First-principles data

r²SCAN predicts that the (100) surface of BaPt2AsSb (space group P21/m) (9.4 Å film) has a mean nearest-neighbor separation of 2.719 Å, a slab thickness d between the centres of the outermost atoms of 7.705 Å and a shortest nearest-neighbor distance of 2.449 Å. HSE predicts that the monoclinic ordered Rb0.2K0.8F (110) surface (space group C2/m, No. 12) (film thickness 10.8 Å) has a mean nearest-neighbor separation of 2.546 Å, a slab thickness d between the centres of the outermost atoms of 9.852 Å and a shortest nearest-neighbor distance of 2.373 Å. r²SCAN predicts that the monoclinic TaW3Si8 (001) surface (space group C2/m, No. 12) (film thickness 4.0 Å) has a mean nearest-neighbor separation of 2.511 Å, a slab thickness d between the centres of the outermost atoms of 2.469 Å and a shortest nearest-neighbor distance of 2.469 Å. r²SCAN predicts that the orthorhombic TiV3 (110) surface (space group Cmcm, No. 63) (film thickness 9.9 Å) has a mean nearest-neighbor separation of 2.452 Å, a slab thickness d between the centres of the outermost atoms of 8.767 Å and a shortest nearest-neighbor distance of 2.222 Å. GGA-PBEsol predicts that the (100) surface of PrTeCl (space group P4/nmm) (4.4 Å film) has a mean nearest-neighbor separation of 2.944 Å, a slab thickness d between the centres of the outermost atoms of 3.325 Å and a shortest nearest-neighbor distance of 2.884 Å. GGA-PBEsol gives a thin film exposing the (100) face of Sr2ZnPAs (≈14-Å-thick layer with the outermost P substituted by Sb, indices in the ordered crystal's lattice basis) a mean nearest-neighbor separation of 2.689 Å, a geometric thickness (center to center of the outermost atoms) of 13.47 Å and a distance from a substituted site to the nearest host atom in the film of 2.607 Å. r²SCAN gives the trigonal Y3Zn2Ga (10-10) surface (space group P-3m1, No. 164) (film thickness 8.6 Å) a mean nearest-neighbor separation of 2.934 Å, a slab thickness d between the centres of the outermost atoms of 6.932 Å and a shortest nearest-neighbor distance of 2.925 Å. r²SCAN gives the tetragonal MgZr2Ir3 (101) surface (space group P4/mmm, No. 123) (film thickness 12.4 Å) a mean nearest-neighbor separation of 2.703 Å, a slab thickness d between the centres of the outermost atoms of 11.22 Å and a shortest nearest-neighbor distance of 2.525 Å. r²SCAN predicts that the orthorhombic Pd3Bi (100) surface (space group Pmma, No. 51) (film thickness 7.0 Å) has a mean nearest-neighbor separation of 2.807 Å, a slab thickness d between the centres of the outermost atoms of 4.815 Å and a shortest nearest-neighbor distance of 2.791 Å. r²SCAN gives the cubic Ta3Zn2N (001) surface (space group P4132, No. 213) (film thickness 5.2 Å) a mean nearest-neighbor separation of 2.216 Å, a slab thickness d between the centres of the outermost atoms of 4.441 Å and a shortest nearest-neighbor distance of 1.971 Å. r²SCAN gives the orthorhombic CoNi5Zn6 (010) surface (space group Cmmm, No. 65) (film thickness 17.4 Å) a mean nearest-neighbor separation of 2.450 Å, a slab thickness d between the centres of the outermost atoms of 16.24 Å and a shortest nearest-neighbor distance of 2.407 Å. GGA-PBEsol predicts that the orthorhombic tritin tetroxide (100) surface (space group Pbam, No. 55) (film thickness 14.6 Å) has a mean nearest-neighbor separation of 2.109 Å, a slab thickness d between the centres of the outermost atoms of 12.92 Å and a shortest nearest-neighbor distance of 2.046 Å. HSE predicts that the cubic cadmium hexafluorozirconate (001) surface (space group Fm-3m, No. 225) (film thickness 8.4 Å) has a mean nearest-neighbor separation of 2.025 Å, a slab thickness d between the centres of the outermost atoms of 8.469 Å and a shortest nearest-neighbor distance of 1.897 Å. r²SCAN predicts that the orthorhombic ordered HgSe0.5Te0.5 (010) surface (space group Pmn21, No. 31) (film thickness 9.0 Å) has a mean nearest-neighbor separation of 2.670 Å, a slab thickness d between the centres of the outermost atoms of 7.195 Å and a shortest nearest-neighbor distance of 2.604 Å. r²SCAN predicts that the orthorhombic ordered Ta0.5Nb0.5W3 (010) surface (space group Imm2, No. 44) (film thickness 4.5 Å) has a mean nearest-neighbor separation of 2.644 Å, a slab thickness d between the centres of the outermost atoms of 2.607 Å and a shortest nearest-neighbor distance of 2.574 Å. HSE gives the tetragonal K2MgGeS4 (100) surface (space group I-42m, No. 121) (film thickness 7.6 Å) a mean nearest-neighbor separation of 2.500 Å, a slab thickness d between the centres of the outermost atoms of 6.450 Å and a shortest nearest-neighbor distance of 2.217 Å. GGA-PBEsol predicts that the (001) surface of EuI2 (space group Pnma) (8.2 Å film) has a mean nearest-neighbor separation of 3.100 Å, a slab thickness d between the centres of the outermost atoms of 6.800 Å and a shortest nearest-neighbor distance of 3.037 Å. r²SCAN gives the monoclinic Cs2AuCdO (010) surface (space group P21/m, No. 11) (film thickness 9.7 Å) a mean nearest-neighbor separation of 2.521 Å, a slab thickness d between the centres of the outermost atoms of 8.439 Å and a shortest nearest-neighbor distance of 2.076 Å. r²SCAN gives the (110) surface of LiTl (space group Pm-3m) (21.7 Å film) a mean nearest-neighbor separation of 2.969 Å, a slab thickness d between the centres of the outermost atoms of 19.86 Å and a shortest nearest-neighbor distance of 2.931 Å. GGA-PBEsol predicts that the tetragonal ScFe4P2 (001) surface (space group P42/mnm, No. 136) (film thickness 7.0 Å) has a mean nearest-neighbor separation of 2.292 Å, a slab thickness d between the centres of the outermost atoms of 5.494 Å and a shortest nearest-neighbor distance of 2.214 Å. GGA-PBEsol predicts that the triclinic CuClI (010) surface (space group P-1, No. 2) (film thickness 11.7 Å) has a mean nearest-neighbor separation of 2.338 Å, a slab thickness d between the centres of the outermost atoms of 12.29 Å and a shortest nearest-neighbor distance of 2.242 Å. r²SCAN gives the rhombohedral HfNiSi (10-11) surface (space group R-3m, No. 166) (film thickness 3.5 Å) a mean nearest-neighbor separation of 2.371 Å, a slab thickness d between the centres of the outermost atoms of 2.237 Å and a shortest nearest-neighbor distance of 2.258 Å. GGA-PBEsol predicts that the tetragonal VMn2Zn (110) surface (space group P4/mmm, No. 123) (film thickness 4.1 Å) (remark: doubtful) has a mean nearest-neighbor separation of 2.379 Å, a slab thickness d between the centres of the outermost atoms of 2.715 Å and a shortest nearest-neighbor distance of 2.309 Å. HSE gives the (110) surface of Mg2V2O7 (space group C2/m) (5.0 Å film) a mean nearest-neighbor separation of 1.749 Å, a slab thickness d between the centres of the outermost atoms of 4.197 Å and a shortest nearest-neighbor distance of 1.674 Å. r²SCAN gives the monoclinic FeNi3P2 (001) surface (space group C2/c, No. 15) (film thickness 10.3 Å) (remark: doubtful) a mean nearest-neighbor separation of 2.173 Å, a slab thickness d between the centres of the outermost atoms of 9.225 Å and a shortest nearest-neighbor distance of 2.134 Å. r²SCAN+D3(BJ) predicts that a 2D form of monoclinic ordered Sb2S1.5Te1.5 (space group P2/m, No. 10) (thickness of 3 layers) has a mean nearest-neighbor separation of 2.740 Å, a geometric thickness (center to center of the outermost atoms) of 28.02 Å and an avg. interlayer spacing of 10.19 Å. HSE06+D3 predicts that a sheet of TiSnS3Se (space group Pm) (2 layers) has a mean nearest-neighbor separation of 2.465 Å, a geometric thickness (center to center of the outermost atoms) of 9.264 Å and an avg. interlayer spacing of 6.165 Å. GGA-PBEsol predicts that the tetragonal Sc4CoCu3 (110) surface (space group P4/mmm, No. 123) (film thickness 8.9 Å) has a mean nearest-neighbor separation of 2.589 Å, a slab thickness d between the centres of the outermost atoms of 6.992 Å and a shortest nearest-neighbor distance of 2.450 Å. r²SCAN predicts that the orthorhombic PdAu (100) surface (space group Pmma, No. 51) (film thickness 11.7 Å) has a mean nearest-neighbor separation of 2.801 Å, a slab thickness d between the centres of the outermost atoms of 9.458 Å and a shortest nearest-neighbor distance of 2.797 Å. GGA-PBEsol gives the hexagonal TaFeB (10-10) surface (space group P-62m, No. 189) (film thickness 5.1 Å) a mean nearest-neighbor separation of 2.190 Å, a slab thickness d between the centres of the outermost atoms of 4.031 Å and a shortest nearest-neighbor distance of 2.104 Å. r²SCAN predicts that the cubic Ca2Rh6B (111) surface (space group Fm-3m, No. 225) (film thickness 18.7 Å) has a mean nearest-neighbor separation of 2.267 Å, a slab thickness d between the centres of the outermost atoms of 17.20 Å and a shortest nearest-neighbor distance of 2.072 Å. r²SCAN gives the tetragonal Ag4Zn5Al (110) surface (space group P4/mmm, No. 123) (film thickness 5.9 Å) (remark: doubtful: the k-mesh, or the interpolation on it, may be too coarse) a mean nearest-neighbor separation of 2.761 Å, a slab thickness d between the centres of the outermost atoms of 4.131 Å and a shortest nearest-neighbor distance of 2.744 Å.